bixbyite In2O3 in Ia-3, F on O's site next to interstitial F, charge +1, spin 1/2, about C1 symmetry, nucleus: In with 5 O at 2.10 to 2.23 Å and 1 F at 2.16 Å, 2.23 Å from the atom with the most spin by r2SCAN on HSE06 geometries -> indium-115 quadrupole coupling constant eQV_zz/h 230 MHz, Voronoi spin population of the atom 0.001 electrons